According to HSE12s, CaNiF6 in R-3 (remark: doubtful) has a hole conductivity effective mass (directional harmonic mean) of 6.864 m_0.